Computed values

RuAl7 (Cmmm) by PET-OMAD-S (machine-learned potential) => shear modulus (Hill average) 42.29 GPa, Young's modulus (Hill average) 112.3 GPa, Poisson's ratio (Hill average) 0.328, longitudinal speed of sound in a polycrystal 6.395 km/s, transverse speed of sound in a polycrystal 3.235 km/s, elastic Debye temperature 438.9 K
AlB3PNAs2 (Cm) by HSE06 => shear modulus (Hill average) 111.5 GPa, Young's modulus (Hill average) 267.6 GPa, highest zone-centre vibration of the computed cell 783.9 cm⁻¹, Poisson's ratio (Hill average) 0.200, Vickers hardness (empirical estimate) 16.83 GPa, longitudinal speed of sound in a polycrystal 8.443 km/s
LiNbO3-type MgO$_3$Sn by r2SCAN => shear modulus (Hill average) 99.87 GPa, Young's modulus (Hill average) 252.2 GPa, elastic constant C11 317.3 GPa, elastic constant C12 121.7 GPa, elastic constant C13 107.7 GPa
BY$_5$ (R-3m, no. 166) by PBEsol => shear modulus (Hill average) 13.16 GPa, Young's modulus (Hill average) 35.82 GPa, elastic constant C11 59.23 GPa, elastic constant C12 47.50 GPa, elastic constant C13 22.56 GPa, elastic constant C33 82.22 GPa